* polar orthorhombic HfO2 (space group Pca2₁), film orientation (011), biaxial strain -3%, domain state: single, tensor axes: 1 = long axis, 3 = P direction from the fluorite reference: r²SCAN+rVV10 clamped-ion contribution to the piezoelectric constant e33 0.64 C/m², internal-strain contribution to the piezoelectric constant e33 -2.25 C/m², clamped-ion component C33 of the elastic tensor 491 GPa
* wurtzite Al0.75Sc0.25N with 4.17% B on the cation sublattice, σ = 0, monodomain, single SQS configuration, Al34Sc12B2N48: r²SCAN+rVV10 clamped-ion contribution to the piezoelectric constant e33 -0.51 C/m², internal-strain contribution to the piezoelectric constant e33 2.73 C/m², clamped-ion component C33 of the elastic tensor 394 GPa
* polar Pca2₁ phase of ZrO2 with 12.5 cat.% Sm and compensating vacancies on 3.12% of O sites, fully relaxed (zero stress), one Zr28Sm4O62 SQS realization, single ferroelectric domain, Voigt axes 1 ∥ long lattice vector and 3 ∥ P counted from fluorite: r²SCAN+rVV10 (remark: a more distorted form of the stress-free polar phase is lower) clamped-ion contribution to the piezoelectric constant e33 0.53 C/m², internal-strain contribution to the piezoelectric constant e33 -1.55 C/m², clamped-ion component C33 of the elastic tensor 411 GPa
* polar Pca2₁ phase of HfO2 with 12.5 cat.% Pr and compensating vacancies on 3.12% of O sites, fully relaxed (zero stress), one Hf28Pr4O62 SQS realization, single ferroelectric domain, Voigt axes 1 ∥ long lattice vector and 3 ∥ P counted from fluorite: r²SCAN+rVV10 (remark: the polar phase is strongly distorted) clamped-ion contribution to the piezoelectric constant e33 0.42 C/m², internal-strain contribution to the piezoelectric constant e33 -0.90 C/m², clamped-ion component C33 of the elastic tensor 446 GPa
* Pca2_1 HfO2:Sn with 3.12% Sn on the cation sublattice and 3.12% uncompensated O vacancies on the O sublattice, fully relaxed (zero stress), one Hf31SnO62 SQS realization, single ferroelectric domain, Voigt axes 1 ∥ long lattice vector and 3 ∥ P counted from fluorite: r²SCAN+rVV10 clamped-ion contribution to the piezoelectric constant e33 0.62 C/m², internal-strain contribution to the piezoelectric constant e33 -1.91 C/m², clamped-ion component C33 of the elastic tensor 444 GPa
* wurtzite AlN doped with Zr (12.5% of cation sites), charge-compensated by cation vacancies (4.17% of cation sites), σ = 0, monodomain, single SQS configuration, Al40Zr6N48: r²SCAN+rVV10 clamped-ion contribution to the piezoelectric constant e33 -0.42 C/m², internal-strain contribution to the piezoelectric constant e33 2.74 C/m², clamped-ion component C33 of the elastic tensor 423 GPa
* wurtzite Al0.67Sc0.33N with Ga on 8.33% of the cation sites, (0001) film at 0% biaxial strain, one quasi-random Al28Sc16Ga4N48 cell, single domain: r²SCAN+rVV10 clamped-ion contribution to the piezoelectric constant e33 -0.55 C/m², internal-strain contribution to the piezoelectric constant e33 3.01 C/m², clamped-ion component C33 of the elastic tensor 363 GPa
* wurtzite AlN with 16.7% Sc on the cation sublattice, (0001) film, εxx = εyy = -1%, single SQS cell (Al40Sc8N48), single ferroelectric domain: r²SCAN+rVV10 clamped-ion contribution to the piezoelectric constant e33 -0.55 C/m², internal-strain contribution to the piezoelectric constant e33 2.27 C/m², clamped-ion component C33 of the elastic tensor 432 GPa
* wurtzite Al0.67Sc0.33N with Ge on 12.5% of the cation sites and compensating vacancies on 4.17% of the cation sites, stress-free, one quasi-random Al24Sc16Ge6N48 cell, single domain: r²SCAN+rVV10 clamped-ion contribution to the piezoelectric constant e33 -0.54 C/m², internal-strain contribution to the piezoelectric constant e33 2.82 C/m², clamped-ion component C33 of the elastic tensor 373 GPa
* wurtzite GaN with 33.3% Sc on the cation sublattice, (0001) film, εxx = εyy = -3%, single SQS cell (Ga32Sc16N48), single ferroelectric domain: r²SCAN+rVV10 clamped-ion contribution to the piezoelectric constant e33 -1.06 C/m², internal-strain contribution to the piezoelectric constant e33 1.86 C/m², clamped-ion component C33 of the elastic tensor 400 GPa
* polar Pca2₁ phase of Hf0.5Zr0.5O2 with 6.25 cat.% Sr and compensating vacancies on 3.12% of O sites, Hf15Zr15Sr2O62 SQS (one configuration), (001) film, in-plane strain -2% biaxial, single domain, long axis labelled 1, polarization axis labelled 3 with its sense taken from the fluorite parent: r²SCAN+rVV10 (remark: functionals disagree widely) clamped-ion contribution to the piezoelectric constant e33 0.57 C/m², internal-strain contribution to the piezoelectric constant e33 -1.63 C/m²
* wurtzite-type Al0.75Sc0.25N containing O at 6.25% of anion sites and charge-balancing cation vacancies at 2.08% of cation sites, (0001) film, εxx = εyy = 0%, single SQS cell (Al35Sc12N45O3), single ferroelectric domain: r²SCAN+rVV10 clamped-ion contribution to the piezoelectric constant e33 -0.48 C/m², internal-strain contribution to the piezoelectric constant e33 2.53 C/m², clamped-ion component C33 of the elastic tensor 387 GPa